Simulation summary

Task: estimate the r2SCAN result for the (110) surface of pyrochlore Sm2Zr2O7.
Answer: E_surf 1.40 J m-2

Q: What does r2SCAN give for the (10-12) surface of YHf3N4 in P63/mmc, #194?
A: The E_surf is 1.90 J m-2.

Task: estimate the r2SCAN result for the (021) surface of CaAu10Al2 in Fmmm, #69.
Answer: E_surf 0.86 J m-2

Task: estimate the r2SCAN result for the (010) surface of CaO3 in Aea2.
Answer: E_surf 0.68 J m-2

Q: What does r²SCAN+rVV10 give for the (10-11) surface of Co3Te8 in R-3?
A: The E_surf is 0.63 J m-2.

Q: What does r2SCAN give for the (110) surface of ReAlGe in I4mm, #107?
A: The E_surf is 2.11 J m-2.

Q: What does r2SCAN give for the (131) surface of Y3InS6 in Cmc21, #36?
A: The E_surf is 0.65 J m-2.

Task: estimate the r2SCAN result for the (103) surface of Sr2GaTaO6 in I4/m, #87.
Answer: E_surf 1.39 J m-2

Q: What does r2SCAN give for the (130) surface of Mg2ZnO3 in Immm?
A: The E_surf is 1.00 J m-2.

Task: estimate the r²SCAN+U result for the (211) surface of Sr2MnZrO6 in Fm-3m.
Answer: E_surf 1.59 J m-2

Task: estimate the r2SCAN result for the (111) surface of HfOS in P213, #198.
Answer: E_surf 0.90 J m-2

Task: estimate the r2SCAN result for the (110) surface of cubic LaAlO3 in Pm-3m, #221 (remark: may be polar).
Answer: E_surf 4.56 J m-2